Computed values

Within PET-MAD-S 1.6 (machine-learned potential), TiMoN2 (P3m1) is found to have a ΔHf of -0.95 eV/atom.

NaTl-type LiZn (Fd-3m) was studied in DFT (LDA), where its ΔHf equals -0.19 eV/atom.